First-principles data

monoclinic dibarium trisilicate (Ba₂Si₃O₈) (P2₁/c, monoclinic), La substituting for Ba, 4e position (0.08, 0.23, 0.11), grown under conditions most conducive to this defect
functional: r²SCAN with HSE06 band edges
remark: further charges may be stable
formation energy (charge +1, Fermi level at VBM): -3.62 eV

α-titanium nitride bromide (Pmmn, orthorhombic), C substituting for N, chemical potentials set by the host's decomposition products
functional: r²SCAN+rVV10 with HSE06 band edges
remark: further charges may be stable
formation energy (charge +3, Fermi level at VBM): -0.12 eV

baddeleyite-type TiO2 (P21/c), Nb on Ti's site, in the growth that favours it most
functional: r²SCAN with HSE06 band edges
remark: further charges may be stable
formation energy (charge +1, Fermi level at VBM): -3.02 eV

Mg4TiN4 (P-1), interstitial N, in the growth that favours it most
functional: r²SCAN with HSE06 band edges
formation energy (charge +2, Fermi level at VBM): 0.77 eV

monoclinic Hf₄Ca₃SrO₁₂ (Pm, monoclinic), Al substituting for Hf, Wyckoff 2c, x = 0.99, y = 0.25, z = 0.46, in the chemical potential limit that most favors the defect
functional: r²SCAN with HSE06 band edges
formation energy (charge 0, Fermi level at VBM): 1.87 eV
formation energy (charge -1, Fermi level at VBM): 3.08 eV

tetragonal AlInSb₂ (I4̄2d, tetragonal), Ce substituting for In, growth conditions most conducive to defect formation
functional: r²SCAN+rVV10 with HSE06 band edges
formation energy (charge -1, Fermi level at VBM): 3.59 eV

scheelite-type hafnium germanate, Ge-on-Hf antisite, growth conditions most conducive to defect formation
functional: r²SCAN with HSE06 band edges
remark: further charges may be stable
formation energy (charge +4, Fermi level at VBM): -0.95 eV
formation energy (charge +3, Fermi level at VBM): -0.10 eV
formation energy (charge +2, Fermi level at VBM): 0.82 eV
formation energy (charge +1, Fermi level at VBM): 1.64 eV
formation energy (charge 0, Fermi level at VBM): 2.52 eV
formation energy (charge -1, Fermi level at VBM): 6.48 eV

orthorhombic VMg₂N₃ (Cmc2₁, orthorhombic), Ni substituting for Mg, growth conditions most conducive to defect formation
functional: r²SCAN with HSE06 band edges
remark: further charges may be stable
formation energy (charge +2, Fermi level at VBM): 0.67 eV

tetragonal strontium tungsten oxide (SrWO₄) (P4/nbm, tetragonal), Sr self-interstitial, growth conditions most conducive to defect formation
functional: r²SCAN with HSE06 band edges
remark: further charges may be stable
formation energy (charge +1, Fermi level at VBM): -0.29 eV

monoclinic rubidium lanthanum tungstate (RbLaW₂O₈) (C2/m, monoclinic), La-on-W antisite, Wyckoff site 4h, x = 0, y = 0.34, z = 0.5, growth conditions giving the lowest defect formation energy
functional: r²SCAN with HSE06 band edges
formation energy (charge 0, Fermi level at VBM): 4.87 eV
formation energy (charge -2, Fermi level at VBM): 9.57 eV
formation energy (charge -3, Fermi level at VBM): 12.17 eV

rhombohedral Sr₆YAlB₆O₁₈ (R3̄, rhombohedral), Co substituting for Y, growth conditions most conducive to defect formation
functional: r²SCAN with HSE06 band edges
remark: further charges may be stable
formation energy (charge +1, Fermi level at VBM): -0.88 eV

monoclinic Bi₂CaO₄ (C2/m, monoclinic), Gd substituting for Ca, growth conditions most conducive to defect formation
functional: r²SCAN with HSE06 band edges
remark: further charges may be stable
formation energy (charge +1, Fermi level at VBM): -1.57 eV
formation energy (charge 0, Fermi level at VBM): 1.32 eV